DFT results

formula & symmetry & theory & result & measured \\
\hline
trigonal Cs2HfF6 & P-3m1 & r2SCAN0 & calculated Eg^dir 10.88 eV; D_calc 5.29 g/cm³; signed distance to the hull of all other phases (positive above) -37 meV/atom & - \\
tetragonal AlF3 & P4/nmm & HSE06 hybrid DFT & calculated Eg^dir 10.03 eV & AlF3 (R-3c): band gap = 11.0 eV (approximate value) \\
monoclinic Sr2RhHfO6 & C2/m & HSE06 hybrid DFT & calculated Eg^dir 1.49 eV & - \\
dolomite-type MgCd(CO3)2 & R-3 & HSE06 hybrid DFT & calculated Eg^dir 6.60 eV & - \\
monoclinic Tl3SbBr6 & P21/c & HSE06+D3 & calculated Eg^dir 2.35 eV; calculated band-gap energy (incl. SOC) 1.94 eV; D_calc 5.70 g/cm³; signed distance to the hull of all other phases (positive above) 20 meV/atom & - \\
Ca2SiSe4 & Pnma & HSE06 hybrid DFT & calculated Eg^dir 3.46 eV; calculated band-gap energy (incl. SOC) 3.42 eV & - \\
triclinic K2B4O7 & P-1 & PBE0 & calculated Eg^dir 7.34 eV; D_calc 2.46 g/cm³; signed distance to the hull of all other phases (positive above) -17 meV/atom & - \\
monoclinic Cd3SbCl3 & Pm & HSE06 hybrid DFT & calculated Eg^dir 1.44 eV & - \\
monoclinic NiTeO4 & P2/c & HSE06 hybrid DFT & calculated Eg^dir 2.69 eV & - \\
tetragonal ZnAl2GeN4 & I-42m & HSE06 hybrid DFT & calculated Eg^dir 4.25 eV; D_calc 4.75 g/cm³; signed distance to the hull of all other phases (positive above) 13 meV/atom & - \\
orthorhombic Cs2AgTaS4 & Fddd & HSE06 hybrid DFT & calculated Eg^dir 3.64 eV & - \\
orthorhombic La3InO6 & Cmc21 & HSE06 hybrid DFT & calculated Eg^dir 4.41 eV & - \\